First-principles data

interstitial carbon near the 4H-SiC(11̄00)/SiO₂ interface, 0.1 Å into the amorphous SiO2 from interface 1, bonded to 1 C + 1 O + 1 Si at charge +2, bonded to 1 C + 3 Si at charge -2; HSE06 (remark: one site in one model; includes a wider rearrangement of the stack; this method missed its lab check); transition level above valence band of amorphous SiO2 (0/-1): 5.04 eV; transition level below conduction band of amorphous SiO2 (0/-1): 2.44 eV
interstitial H near the interface of SiO2 on Si0.75Ge0.25(001) strained to Si, 0.9 Å into the Si0.75Ge0.25 from interface 2, bonded to 2 Si at charge +1, bonded to 1 Si at charge -1; HSE06 (remark: one site in one model; a metastable level; this method missed its lab check); transition level above valence band of amorphous SiO2 (0/-1): 4.81 eV; transition level below conduction band of amorphous SiO2 (0/-1): 2.66 eV
O vacancy close to the o-Hf₀.₅Zr₀.₅O₂(100)/a-SiO₂ heterointerface, interface 2, 0.4 Å deep in orthorhombic Hf₀.₅Zr₀.₅O₂, 1 bonds to Hf and 1 to Zr; HSE06 (remark: one site in one model; a metastable level; this method missed its lab check); transition level above valence band of amorphous SiO2 (+1/0): 4.97 eV; transition level below conduction band of amorphous SiO2 (+1/0): 2.50 eV